Computed values

Within GGA-PBEsol, monoclinic Ge2TaW (Pm, No. 6) is found to have a density of 12.99 g/cm³, a mean distance to the nearest neighbour of 2.569 Å, a lattice constant a of 2.804 Å, a lattice constant b of 4.766 Å, a lattice constant c of 5.072 Å and a β of the conventional cell of 105.9 °.
Within r2SCAN+D4, rhombohedral CsO2Tl (R-3m, No. 166) is found to have a static dielectric constant of 16.
trigonal Ag2Al6Cu (P-3m1, No. 164) was studied in r²SCAN, where its volume equals 18 Å³/atom.
Within MS0, Mg4ZnCu3 (P4/mmm) is found to have a density of states within about 0.2 eV of the Fermi level of 0.261 states/eV per atom.
Within PBEsol on HSE06 bands + spin-orbit coupling, chalcopyrite GeN2Zn ((001) biaxial strain, ε = -0.5%) is found to have an electron mobility at 300 K (mean over directions) of 1141 cm²/(V s), an electron mobility at 300 K (in the strained plane, on average) of 1104 cm²/(V s), an electron mobility at 300 K (normal to the strained plane) of 1215 cm²/(V s), a hole mobility at 300 K (mean over directions) of 86.70 cm²/(V s), a hole mobility at 300 K (in the strained plane, on average) of 74.59 cm²/(V s) and a hole mobility at 300 K (normal to the strained plane) of 110.9 cm²/(V s). As measured, GeN2Zn (phase not stated) has an electron mobility of 17 cm²/(V s) (298 K, Hall mobility, highest among MOCVD films on sapphire, unintentional n-type 2e18-2e19 cm-3).
Within r2SCAN+D3(BJ), AuRhF4 (Cmmm) (on the lattice of AgRhF4) (remark: without LO-TO splitting) is found to have a highest zone-center phonon frequency of 539 cm-1.
K3ScNb2O8 (P-3m1) was studied in r2SCAN+D3(BJ)-ATM, where its lowest optical phonon at the zone centre (negative if imaginary) equals 12.63 cm⁻¹, its mean electronic relative permittivity equals 3.276, its long-wavelength refractive index (mean over directions) equals 1.810 and its birefringence (extraordinary less ordinary index) equals 0.031.
Within GGA-PBEsol, tetragonal La5PdSn2 (I4/mmm, No. 139) is found to have a bulk modulus of 55 GPa.
Within M06-HF, rhombohedral CsRhTe2 (R-3m, No. 166) is found to have a theoretical smallest direct gap of 5.519 eV.
hexagonal C2CuLiV4 (P-6m2, No. 187) was studied in HSE06 (remark: doubtful: it includes the strain energy of another functional's geometry), where its formation energy equals -0.2 eV/atom.
trigonal B2GaNSb2 (P3m1, No. 156) was studied in GGA-PBEsol, where its bulk modulus equals 104 GPa.
tetragonal MgO (P42/mnm, No. 136) (uniaxial strain ε = -0.5% along [110]) was studied in GGA-PBEsol, where its energy relative to the unstrained cell equals 0.163 meV/atom and its uniaxial stress, positive in tension equals -0.656 GPa.
Within PET-OMAD-S (machine-learned potential), trigonal CHfMoN (P31m, No. 157) (remark: without LO-TO splitting) is found to have a highest zone-center phonon frequency of 793 cm-1.
Within LDA, Ca3LaFe4C4 (I4mm) is found to have a volume of 16 Å³/atom.
Within rev-vdW-DF2, cubic Rh4S3Sc4Te (P-43m, No. 215) (remark: doubtful: it includes the strain energy of another functional's geometry) is found to have an energy of mixing from ScRhTe and ScRhS in the F-43m structure of 43.87 meV/atom.
Within rev-vdW-DF2, MgHfF6 (C2/m) (remark: doubtful) is found to have a hole mass (harmonic mean over directions) of 3.571 m_e.
orthorhombic As2Ga4InSb3 (Imm2, No. 44) ((001)-plane biaxial strain: +2%, cell clamped out of plane) was studied in r²SCAN, where its lowest optical phonon at the zone centre (negative if imaginary) equals 46.36 cm⁻¹.
Hf2PtS6 (P-3m1) (+2% uniaxial strain along [11-20], other dimensions held) was studied in TASK, where its theoretical smallest direct gap equals 1.938 eV.
Within HSE06+D3(BJ), monoclinic BiIn3Se6 (Pm, No. 6) (remark: doubtful) is found to have a hole mass (harmonic mean over directions) of 0.433 m_e.
Within GGA-PBEsol, Ti4PdAg3 (P4/mmm) is found to have a density of states within about 0.2 eV of the Fermi level of 1.191 states/eV per atom, a shear modulus (Hill average) of 44.12 GPa, a Young's modulus (Hill average) of 119.6 GPa, an elastic constant C11 of 187.8 GPa, an elastic constant C12 of 103.9 GPa and an elastic constant C13 of 117.2 GPa.
Within GGA-PBEsol, tetragonal InPt2SbTi2 (I-42d, No. 122) is found to have a theoretical band gap of 0.7 eV.
cubic Fe7Ga (Fm-3m, No. 225) was studied in r²SCAN, where its density equals 7.852 g/cm³, its mean distance to the nearest neighbour equals 2.582 Å, its lattice constant a equals 7.304 Å and its mean distance from the Fe site to its 12 nearest neighbours equals 2.582 Å.
Within PBEsol+DMFT, tetragonal Co2Ge2Sr (I4/mmm, No. 139) is found to have a largest lasting moment of a d shell in the paramagnet of 0.141 μB, a largest instantaneous moment of a d shell of 1.398 μB and a mass enhancement of the quasiparticles of 1.285.
Within r2SCAN+rVV10, trigonal HfMoS8Ti2 (P3m1, No. 156) is found to have a density of 4.421 g/cm³, a mean distance to the nearest neighbour of 2.449 Å, a lattice constant a of 3.430 Å, a lattice constant c of 23.10 Å and a mean distance from the Mo site to its 6 nearest neighbours of 2.452 Å.